Simulation summary

| compound | system | theory | remark | result |
|---|---|---|---|---|
| gaseous SnI | name: tin monoiodide | ωB97M-V without VV10//ωB97X-D3(BJ) | - | total dipole moment 2.17 D |
| isolated neutral Si–K diatomic system | lowest-energy state found, μ > 0 for K(δ+) polarity | scalar-relativistic r2SCAN | - | dipole moment at a separation of 0.45 Å 1.24 D; dipole moment at a separation of 0.5 Å 1.34 D; dipole moment at a separation of 0.6 Å 1.83 D; dipole moment at a separation of 0.7 Å 2.20 D; dipole moment at a separation of 0.8 Å 4.23 D; dipole moment at a separation of 0.9 Å 4.12 D |
| gaseous SiMe3(hfac) | hfac: hexafluoroacetylacetonato | PBE0-D3(BJ) | - | total dipole moment 2.51 D; HOMO level -8.15 eV; computed HOMO-LUMO energy gap 5.50 eV; E_ZPE 468.5 kJ mol⁻¹; S°(298 K) 601 J/(mol K); strongest infrared absorption peak, harmonic wavenumber 1239 1/cm |
| gaseous Sn(C2H5)Cl | - | ωB97X-D3(BJ) | - | permanent dipole moment 2.95 D |
| gaseous Al2(dmae)2Cl4 | from the crystal with space group P21/c, 2 formula units per primitive cell, hypothetical packing copied from the Ga analogue | rev-vdW-DF2 | - | total dipole moment 0.00 D; lowest harmonic wavenumber 16 1/cm; mean Al–Cl bond distance 2.168 Å; mean Al–O bond distance 1.869 Å; mean Al–N bond distance 2.131 Å |
| gaseous BiCl2(NiPr2) | - | PBE0-D3(BJ) | - | total dipole moment 4.41 D; HOMO level -6.51 eV; computed HOMO-LUMO energy gap 4.81 eV; E_ZPE 515.6 kJ mol⁻¹; S°(298 K) 517 J/(mol K); strongest infrared absorption peak, harmonic wavenumber 3105 1/cm |
| gaseous Nb(O)Me3 | name: trimethyloxoniobium | ωB97M-V without VV10//ωB97X-D3(BJ) | - | total dipole moment 2.77 D |
| gaseous Ga2(C11H24Te2)Cl6 (C11H24Te2 has SMILES CC(C)(C)[Te]CCC[Te]C(C)(C)C) | from the crystal with space group P-1, 2 formula units per primitive cell | rev-vdW-DF2 | - | total dipole moment 1.91 D; lowest harmonic wavenumber 14 1/cm; mean Ga–Cl bond distance 2.183 Å; mean Ga–Te bond distance 2.704 Å |
| gaseous Co(CH3O)(CO)3 | - | ωB97X-D3(BJ) | - | permanent dipole moment 1.92 D |
| gaseous MoF5 | - | PBE0-D3(BJ) | - | permanent electric dipole moment 0.73 D; HOMO energy -8.03 eV; computed HOMO–LUMO energy gap 3.21 eV; ZPVE 29.0 kJ mol⁻¹; S°(298 K) 363 J/(mol K) |
| isolated neutral Ca–Br diatomic system | lowest-energy state found, μ > 0 for Br(δ+) polarity | scalar-relativistic r2SCAN | - | dipole moment at a separation of 1.2 Å 0.71 D; dipole moment at a separation of 1.3 Å 0.56 D; dipole moment at a separation of 1.4 Å -0.61 D; dipole moment at a separation of 1.5 Å -1.77 D; dipole moment at a separation of 1.6 Å -2.10 D; dipole moment at a separation of 1.8 Å -2.05 D |
| gaseous In(NEtMe)3 | - | PBE0-D3(BJ) | - | total dipole moment 0.89 D; HOMO level -5.50 eV; computed HOMO-LUMO energy gap 4.99 eV; E_ZPE 863.5 kJ mol⁻¹; S°(298 K) 602 J/(mol K); strongest infrared absorption peak, harmonic wavenumber 2949 1/cm |
| gaseous SiMe(OMe)2 | name: dimethoxo(methyl)silicon | ωB97M-V without VV10//ωB97X-D3(BJ) | - | total dipole moment 1.44 D |
| gaseous W(CO)(N2) | name: carbonyl(dinitrogen)tungsten | ωB97M-V without VV10//ωB97X-D3(BJ) | a ground state's spin is unsure | total dipole moment 2.60 D |
| gaseous Zr(NH2)4 | name: tetraamidozirconium | ωB97M-V without VV10//ωB97X-D3(BJ) | - | total dipole moment 0.00 D |
| gaseous WCl4F | - | ωB97X-D3(BJ) | - | permanent dipole moment 0.40 D |
| gaseous GeF2(OH)2 | name: difluorodihydroxygermane | ωB97M-V without VV10//ωB97X-D3(BJ) | - | total dipole moment 0.03 D |
| gaseous Mo(CO)4(PMe3) | name: tetracarbonyl(trimethylphosphine)molybdenum | ωB97M-V without VV10//ωB97X-D3(BJ) | - | total dipole moment 6.13 D |
| gaseous WOCl4 | - | PBE0-D3(BJ) | - | permanent electric dipole moment 0.58 D; HOMO energy -8.94 eV; computed HOMO–LUMO energy gap 4.01 eV; ZPVE 23.2 kJ mol⁻¹; S°(298 K) 383 J/(mol K) |
| gaseous AsH2(vinyl) | name: vinylarsine | ωB97M-V without VV10//ωB97X-D3(BJ) | - | total dipole moment 0.72 D |
| gaseous Zn(C4H7O2)2 (C4H7O2 has SMILES CC(C)C(=O)[O-]) | from the crystal with space group P21, 4 formula units per primitive cell | rev-vdW-DF2 | - | total dipole moment 0.29 D |
| gaseous tBuBr | name: tert-butyl bromide | ωB97M-V without VV10//ωB97X-D3(BJ) | - | total dipole moment 2.25 D; α_iso (static, electronic) 11.1 Å^3 |
| gaseous NiCp(NO) | - | PBE0-D3(BJ) | - | permanent electric dipole moment 1.37 D; HOMO energy -6.61 eV; computed HOMO–LUMO energy gap 5.02 eV; ZPVE 242.4 kJ mol⁻¹; S°(298 K) 339 J/(mol K) |
| an isolated pair of neutral Ca and Rh atoms | lowest electronic state found, positive if the Rh end is positive | scalar-relativistic r2SCAN | - | dipole moment at a separation of 2 Å -3.57 D |